crystal  space group  system  method  result
RuCo₂Ni₂Si₁₀  R3m  (0001) biaxial strain, ε = -2.4%  DFT (PBEsol)  D(E) averaged from about 0.4 eV below to about 0.4 eV above E_F 0.263 states/eV per atom; energy relative to the unstrained structure 16.58 meV atom⁻¹; mean in-plane normal stress in the tension-positive convention -8.729 GPa
ScAu₄As₂  P4₂/mnm  fixed ScCu₄As₂ cell  HSE06 hybrid DFT  D(E) averaged from about 0.4 eV below to about 0.4 eV above E_F 0.212 states/eV per atom
Ta₄MoRuC₂N₄  Cm  (001) biaxial strain, ε = +1%  AM05  D(E) averaged from about 0.4 eV below to about 0.4 eV above E_F 0.438 states/eV per atom; energy relative to the unstrained structure 3.176 meV atom⁻¹; mean in-plane normal stress in the tension-positive convention 4.466 GPa
TaWS₅  C2/c  -  DFT-LDA  D(E) averaged from about 0.4 eV below to about 0.4 eV above E_F 0.551 states/eV per atom
AmSb  R-3m  -  r2SCAN meta-GGA  D(E) averaged from about 0.4 eV below to about 0.4 eV above E_F 1.778 states/eV per atom; largest on-site spin moment 6.396 μ_B
Cu₃AsTe₄  Pmn2₁  (001) biaxial strain, ε = -0.75%  PBEsol+D3  D(E) averaged from about 0.4 eV below to about 0.4 eV above E_F 0.476 states/eV per atom
CoNiV₂Sb₄  P3̄1m  -  DFT (PBEsol)  D(E) averaged from about 0.4 eV below to about 0.4 eV above E_F 0.753 states/eV per atom; energy relative to the P3̄m1 ordering -1.699 meV atom⁻¹
Mn₄FeRu₃Ni₄Ga₄  P4̄3m  -  r2SCAN+rVV10  D(E) averaged from about 0.4 eV below to about 0.4 eV above E_F 0.516 states/eV per atom; electron spin polarization in an energy window around E_F 62.53 %; largest on-site spin moment 3.425 μ_B